DFT results

When AuAgSn2 [No. 44] is calculated with PET-OMat-S (machine-learned potential), the compression modulus is 64 GPa. We ran SevenNet-0+D3(BJ) (machine-learned potential) on ordered Sn0.5Si0.5O2 [No. 216] and found that its compression modulus is 104 GPa. When ordered Mg0.375Cd0.625O [No. 156] is calculated with MACE-MPA-0 (machine-learned potential), the compression modulus is 92 GPa. We ran MACE-MPA-0 (machine-learned potential) on ordered Hg0.5Cd0.5Se0.5Te0.5 [No. 156] and found that its compression modulus is 37 GPa. We ran MACE-MPA-0 (machine-learned potential) on HfNbO4 [No. 119] and found that its compression modulus is 139 GPa. We ran optB88-vdW on HfVN2 [P-6m2] and found that its compression modulus is 273 GPa. When wurtzite InAs [No. 186] is calculated with PBE+D3(BJ), the compression modulus is 54 GPa. Experimentally, InAs (cubic, F-43m) has a bulk modulus of 58 GPa. When YIn3N4 [No. 221] is calculated with r2SCAN, the compression modulus is 175 GPa.